First-principles data

We ran HSE06 on the (110) facet of cubic BaF2 (space group Fm-3m) (6.5 Å film) and found that its average nearest-neighbor distance is 2.610 Å, its geometric slab thickness excluding atomic radii is 4.216 Å and its smallest interatomic separation is 2.578 Å.
We ran HISS+SOC on KCdCl3 (space group Imma) and found that its theoretical max. energy gap near EF is 4.428 eV and its theoretical energy of the lowest unoccupied state relative to the highest occupied state is 4.428 eV.
We ran HSE06 on VTaO4 (space group P21/c) and found that its E_form is -2.91 eV atom⁻¹.
When CaPdIn4 (space group Cmcm) is calculated with optB88-vdW, the near-Fermi-level density of states (DOS, window half-width ≈ 0.4 eV) is 0.375 states/eV per atom.
We ran r2SCAN+rVV10 on a Sb_Sn center in PdAu6Sn (space group P-6m2) (1 in 6) and found that its near-Fermi-level density of states (DOS, window half-width ≈ 0.4 eV) is 0.308 states/eV per atom.
When a Ge_Tl center in Sr2TlSbO6 (space group R-3) (1 in 4) is calculated with r2SCAN, the theoretical max. energy gap near EF is 1.496 eV and the theoretical energy of the lowest unoccupied state relative to the highest occupied state is 0.000 eV.
When the (010) surface of Ca3Ni2Ga4 (space group C2/m) (8.6 Å film) is calculated with PBEsol, the WF is 3.46 eV.
We ran HSE06 on Sn7C (space group P-43m) (remark: doubtful: it includes the strain energy of another functional's geometry) and found that its ΔE_mix vs. Fd-3m Sn and Fd-3m C is 448.4 meV atom⁻¹.